Calculated properties

## monoclinic dibarium titanate
r2SCAN results
energy of formation: -3.29 eV per atom
observed: formation enthalpy -2243 kJ/mol (298 K)

## Ge2Si2C (space group Imm2)
HSE06 results
remark: doubtful: it includes the strain energy of another functional's geometry
energy of formation: 0.42 eV per atom

## Ru4NiAl3Ge2 (space group C2/m)
HSE06 results
energy of formation: -0.73 eV per atom

## Br1 I1 Sc1 (space group P21/m, monoclinic)
r²SCAN+D3(BJ) results
energy of formation: -1.73 eV per atom

## Ba3 Bi3 Li1 O12 Sr1 (space group R-3m, rhombohedral)
PBEsol results
energy of formation: -1.89 eV per atom

## Ga3 In3 Se4 Te2 (space group Cm, monoclinic), 2D sheet, 1L
LDA results
remark: doubtful: it includes the strain energy of another functional's geometry
energy of formation: -0.38 eV per atom

## ordered Mg0.8Zn0.2Cu (space group P4/mmm, tetragonal)
vdW-DF2 results
remark: doubtful: it includes the strain energy of another functional's geometry
energy of formation: -0.14 eV per atom

## YPtNi intermetallic (space group P-62m, hexagonal)
PBEsol results
energy of formation: -0.78 eV per atom

## Pb2SnS3 (lead tin sulfide) (space group Imm2, orthorhombic)
SCAN results
remark: doubtful: it includes the strain energy of another functional's geometry
energy of formation: -0.55 eV per atom

## alpha-uranium disilicide
r²SCAN+SOC results
energy of formation: -0.36 eV per atom
observed: formation enthalpy -129.7 kJ/mol (tetragonal, 298 K)

## Ta3MoSi2 (tantalum molybdenum silicide) (space group Fmm2, orthorhombic)
PBEsol results
energy of formation: -0.53 eV per atom

## ZrCoNiZn intermetallic (space group F-43m, cubic)
OFR2 results
remark: doubtful: it includes the strain energy of another functional's geometry
energy of formation: -0.31 eV per atom